HSE06 hybrid DFT run on CaAu2P [Cm] finished: electronic DOS in a window of about ±0.2 eV centered on the Fermi energy = 0.362 states/eV per atom, mean Fermi velocity ⟨v_F⟩ = 5.193 10⁵ m/s
BEEF-vdW run on rhombohedral Sc₄Ir₃ [No. 166] finished: electronic DOS in a window of about ±0.2 eV centered on the Fermi energy = 0.589 states/eV per atom
r2SCAN+SOC run on MgTa3C [Pm-3m] finished: electronic DOS in a window of about ±0.2 eV centered on the Fermi energy = 0.891 states/eV per atom
DFT-LDA run on tetragonal YScCu [No. 129] finished: electronic DOS in a window of about ±0.2 eV centered on the Fermi energy = 1.264 states/eV per atom
WC run on tetragonal Sr₂InO₄ [No. 139] finished: electronic DOS in a window of about ±0.2 eV centered on the Fermi energy = 1.226 states/eV per atom
AM05 run on Ba2SbBr [P4/mmm], on the lattice of Sr2SbBr finished: electronic DOS in a window of about ±0.2 eV centered on the Fermi energy = 0.093 states/eV per atom
rVV10 run on orthorhombic Au₃SF₂ [No. 71], uniaxial ε_[100] = +2.4%, ε_⊥ = 0 finished: electronic DOS in a window of about ±0.2 eV centered on the Fermi energy = 0.282 states/eV per atom, energy relative to the unstrained structure = 3.112 meV per atom, σ (uniaxial, tension positive) = 2.382 GPa
r2SCAN meta-GGA run on rhombohedral Zr₂Ir₃In₂ [No. 166] finished: electronic DOS in a window of about ±0.2 eV centered on the Fermi energy = 0.285 states/eV per atom
HSE06 hybrid DFT run on tetragonal CuNi₄AlP [No. 123], fixed PdNi₄AlP cell finished: electronic DOS in a window of about ±0.2 eV centered on the Fermi energy = 0.311 states/eV per atom
GFN1-xTB (tight binding) run on rock-salt GeC [Fm-3m] finished: electronic DOS in a window of about ±0.2 eV centered on the Fermi energy = 0.478 states/eV per atom, mean Fermi velocity ⟨v_F⟩ = 5.483 10⁵ m/s, ΔE relative to R3m = 959.5 meV per atom
rSCAN run on tetragonal NbRuNiAl [No. 99] finished: electronic DOS in a window of about ±0.2 eV centered on the Fermi energy = 0.823 states/eV per atom, mean Fermi velocity ⟨v_F⟩ = 3.413 10⁵ m/s
HSE06 hybrid DFT run on hexagonal Eu₂PdCuP₂ [No. 187], fixed Ca₂PdCuP₂ cell finished: electronic DOS in a window of about ±0.2 eV centered on the Fermi energy = 0.276 states/eV per atom, DOS spin polarization near E_F = 60.99 %, max. atomic spin moment m_s = 6.894 μB
HSE06 hybrid DFT run on tetragonal NbMoRhAl [No. 99] finished: electronic DOS in a window of about ±0.2 eV centered on the Fermi energy = 0.721 states/eV per atom, mean Fermi velocity ⟨v_F⟩ = 3.379 10⁵ m/s
LDA (VWN) run on monoclinic ZrWSe₄ [No. 10] finished: electronic DOS in a window of about ±0.2 eV centered on the Fermi energy = 0.581 states/eV per atom
r2SCAN+SOC run on tetragonal BaLa₂Ga₃ [No. 123], fixed CaLa₂Ga₃ cell finished: electronic DOS in a window of about ±0.2 eV centered on the Fermi energy = 0.679 states/eV per atom
DFT-LDA run on hexagonal BaPt₃Ga₂ [No. 191] (remark: doubtful) finished: electronic DOS in a window of about ±0.2 eV centered on the Fermi energy = 0.289 states/eV per atom